DFT results

Crystal	Space group	System	Functional	Remark	Workfunction [eV]
(110) Ti5Mo surface	P-1	7.9 Å thick	hybrid DFT (HSE06)	-	3.89
(100) Zr4PtCu surface	I422	13.3 Å thick	DFT (PBEsol)	-	3.38
ScCoC2	-	thin film exposing the (100) face, approx. thickness 12 Å, Ni instead of the outermost Co	DFT (r2SCAN)	-	3.72
Ti2VMo2	-	thin film exposing the (0001) face, around 14 Å in thickness, indices relative to the ordered structure's axes, outermost Ti exchanged for Nb	DFT (r2SCAN)	-	3.50
AuIn2SnBi	P3m1	(11-20) surface, 6.8 Å film	DFT (LDA)	-	4.15
(10-10) ScPdGa surface	P-62m	6.3 Å thick	TASK	-	3.16
VB2	-	thin film exposing the (10-11) face, with a thickness of about 8 Å	DFT (PBEsol)	-	4.72
Ca4SnP	P4/mmm	(101) surface, 16.4 Å film	HISS+SOC	-	1.99
(110) RuWO5 surface	Pmma	6.7 Å thick	N12	-	5.38
MoNiCu2	P4mm	(110) surface, 9.1 Å film	DFT (r2SCAN)	-	4.42
(110) Fe5Pt3PdNi surface	P4mm	5.6 Å thick	DFT (r2SCAN)	-	4.78
(001) Ca6Zn5Sn surface	Immm	7.7 Å thick	DFT (LDA)	-	2.31
Nb2ZnAl3	P63/mmc	(10-10) surface, 13.3 Å film	optB88-vdW	-	4.43
(010) ZrTiN surface	C2/m	6.3 Å thick	DFT (r2SCAN)	-	3.12
(001) TiNiAl2 surface	Cmcm	12.5 Å thick	hybrid DFT (HSE06)	-	3.98
HfVO4	-	(001) film, about 10 Å thick ({110} on the underlying tetragonal axes)	mBEEF	-	7.75
Ir2Rh	-	(001) film, about 11 Å thick	rev-vdW-DF2	-	5.64
(110) Y4PtIn3 surface	P4/mmm	12.5 Å thick	r2SCAN+SOC	-	3.50
(010) Au4CuGa surface	Cmmm	10.9 Å thick	HISS+SOC	-	5.06
(100) Y2Rh2Zn surface	C2/c	9.5 Å thick	vdW-DF3-opt2	-	3.53
(110) AgAuSn surface	F-43m	9.0 Å thick	DFT (r2SCAN)	-	4.50
PdAuAl4	P4/mmm	(101) surface, 10.3 Å film	hybrid DFT (HSE06)	-	4.11
CaAgCuSi2	-	thin film exposing the (100) face, approx. thickness 8 Å, Cd instead of the outermost Ag	DFT (r2SCAN)	-	4.03
TaPt2	Cmcm	(001) surface, 9.5 Å film	hybrid DFT (HSE06)	-	5.00
Ta7Mo	-	thin film exposing the (100) face, thickness ≈ 9 Å, indexed as {110} in the underlying cubic cell	hybrid DFT (HSE06)	-	4.90
(110) TiNbMnRu surface	P4mm	15.0 Å thick	r2SCAN+rVV10	-	4.63
TiNbFe4	P-3m1	(10-10) surface, 4.0 Å film	DFT (PBEsol)	doubtful	4.26
Mg2YAs2	-	(11-20) film, about 11 Å thick (on the ordered crystal's own axes), with Cd for the outermost Mg	DFT (PBEsol)	-	4.06
(100) BaSr2Pd2 surface	Cmc21	6.7 Å thick	DFT (PBEsol)	-	2.57
(110) Pt8Pd surface	I4/mmm	5.9 Å thick	hybrid DFT (HSE06)	-	5.78
(100) HfZr2Ga2 surface	P4/mbm	3.6 Å thick	DFT (r2SCAN)	-	3.80
Ag2SiTe3	Imm2	(010) surface, 19.4 Å film	DFT (PBEsol)	-	4.72